DFT results

Q: What does r2SCAN+rVV10 give for tetragonal PtSiSrZn2 in I4mm?
A: The density of states within about 0.2 eV of the Fermi level is 0.314 states/eV per atom.

Task: estimate the rev-vdW-DF2 result for ScZrV2Sb2 in I4mm.
Answer: density of states within about 0.2 eV of the Fermi level 0.565 states/eV per atom

Q: What does HSE06 hybrid DFT give for orthorhombic GeIrPt2 in Fmmm?
A: The density of states within about 0.2 eV of the Fermi level is 0.447 states/eV per atom.

Task: estimate the DFT (PBEsol) result for tetragonal Ca2LaSc in P4mm (cell parameters taken from Ca2LaY).
Answer: density of states within about 0.2 eV of the Fermi level 1.425 states/eV per atom, mean Fermi velocity 1.376 10⁵ m/s, Drude plasma energy (mean over directions) 1.723 eV, Drude plasma energy (in the basal plane) 1.752 eV, Drude plasma energy (along c) 1.662 eV and resistivity times mean free path, ρλ (mean over directions) 38.66 10⁻¹⁶ Ω m²

Q: What does HSE06 hybrid DFT give for cubic CuHfMoZr in F-43m?
A: The density of states within about 0.2 eV of the Fermi level is 0.583 states/eV per atom, the mean Fermi velocity is 4.708 10⁵ m/s, the shear modulus (Hill average) is 59.83 GPa, the Young's modulus (Hill average) is 158.0 GPa, the elastic constant C11 is 218.0 GPa and the elastic constant C12 is 111.3 GPa.

Task: estimate the revTPSS result for zirconium carbosulfide MAX phase ((10-10) biaxial strain, ε = +1.5%).
Answer: density of states within about 0.2 eV of the Fermi level 0.213 states/eV per atom

Q: What does DFT (PBEsol) give for ScRhPt2 in P4/mmm?
A: The density of states within about 0.2 eV of the Fermi level is 0.808 states/eV per atom and the mean Fermi velocity is 4.346 10⁵ m/s.

Q: What does LAK give for monoclinic AlV in P21/m (cell parameters taken from NbAl)?
A: The density of states within about 0.2 eV of the Fermi level is 0.608 states/eV per atom and the mean Fermi velocity is 2.949 10⁵ m/s.

In the lab, NbTaW (bcc, Im-3m) shows a Young's modulus of 316.7 GPa (film, nanoindentation).
Q: What does DFT (PBEsol) give for orthorhombic NbTaW in Imma?
A: The density of states within about 0.2 eV of the Fermi level is 0.418 states/eV per atom, the shear modulus (Hill average) is 90.06 GPa, the Young's modulus (Hill average) is 238.5 GPa, the Poisson's ratio (Hill average) is 0.324, the longitudinal speed of sound in a polycrystal is 4.934 km/s and the transverse speed of sound in a polycrystal is 2.516 km/s.

Task: estimate the DFT (PBEsol) result for trigonal Lu3N2 in P-3m1.
Answer: density of states within about 0.2 eV of the Fermi level 0.264 states/eV per atom, Drude plasma energy (mean over directions) 3.564 eV, Drude plasma energy (in the basal plane) 4.204 eV, Drude plasma energy (along c) 1.659 eV, resistivity times mean free path, ρλ (mean over directions) 21.42 10⁻¹⁶ Ω m² and resistivity times mean free path, ρλ (in the basal plane) 15.38 10⁻¹⁶ Ω m²

Task: estimate the DFT (PBEsol) result for V2WMo in Fm-3m.
Answer: density of states within about 0.2 eV of the Fermi level 0.719 states/eV per atom and mean Fermi velocity 6.266 10⁵ m/s

Measurements on unstrained MnRh (tetragonal CuAu (L1_0) type, P4/mmm) find an ordered moment of 2.3 μB (for Mn, 77 K, neutron diffraction).
Task: estimate the SCAN+rVV10 result for CsCl-type MnRh ((110) biaxial strain, ε = +0.8%).
Answer: density of states within about 0.2 eV of the Fermi level 0.808 states/eV per atom, mean Fermi velocity 4.078 10⁵ m/s, spin polarisation near the Fermi level 70.94 %, largest spin moment on one atom 3.711 μB, energy relative to the unstrained cell 3.278 meV/atom and mean in-plane stress, positive in tension 3.185 GPa

Q: What does DFT (PBEsol) give for tetragonal Ba2CaCuSr in P4/mmm?
A: The density of states within about 0.2 eV of the Fermi level is 0.926 states/eV per atom, the shear modulus (Hill average) is 9.03 GPa, the Young's modulus (Hill average) is 22.90 GPa, the elastic constant C11 is 29.34 GPa, the elastic constant C12 is 7.45 GPa and the elastic constant C13 is 11.41 GPa.

Q: What does HSE06 hybrid DFT give for hexagonal Ag3Al in P-6m2?
A: The density of states within about 0.2 eV of the Fermi level is 0.149 states/eV per atom.

Q: What does LAK give for trigonal Cd2MgTe3 in P-3m1?
A: The density of states within about 0.2 eV of the Fermi level is 0.268 states/eV per atom.

Task: estimate the DFT-LDA result for SrMg2PtGa in I4mm.
Answer: density of states within about 0.2 eV of the Fermi level 0.540 states/eV per atom

Task: estimate the MS2 result for Ni2GaSi in P4/mmm.
Answer: density of states within about 0.2 eV of the Fermi level 0.242 states/eV per atom and mean Fermi velocity 7.965 10⁵ m/s

Q: What does WC give for tetragonal PdV in P4/mmm?
A: The density of states within about 0.2 eV of the Fermi level is 0.949 states/eV per atom, the mean Fermi velocity is 3.855 10⁵ m/s, the Drude plasma energy (mean over directions) is 5.542 eV, the Drude plasma energy (in the basal plane) is 5.557 eV, the Drude plasma energy (along c) is 5.511 eV and the resistivity times mean free path, ρλ (mean over directions) is 7.223 10⁻¹⁶ Ω m².

Q: What does r2SCAN meta-GGA give for hexagonal GaO2SZr4 in P-6m2?
A: The density of states within about 0.2 eV of the Fermi level is 0.502 states/eV per atom.

Q: What does r2SCAN+rVV10 give for tetragonal CoNiZn2 in P4/mmm?
A: The density of states within about 0.2 eV of the Fermi level is 0.567 states/eV per atom and the mean Fermi velocity is 3.218 10⁵ m/s.

Q: What does vdW-DF-cx give for tetragonal Co3Ni2Pt in P4/mmm?
A: The density of states within about 0.2 eV of the Fermi level is 1.271 states/eV per atom, the spin polarisation near the Fermi level is -74.15 % and the largest spin moment on one atom is 1.693 μB.

Task: estimate the optPBE-vdW result for PtPdCd in C2/m.
Answer: density of states within about 0.2 eV of the Fermi level 0.563 states/eV per atom

Task: estimate the HSE12 result for ScPtPdIn in F-43m.
Answer: density of states within about 0.2 eV of the Fermi level 0.345 states/eV per atom and mean Fermi velocity 9.222 10⁵ m/s

Q: What does WC give for tetragonal Al3Cu2Ta in P4mm?
A: The density of states within about 0.2 eV of the Fermi level is 0.461 states/eV per atom.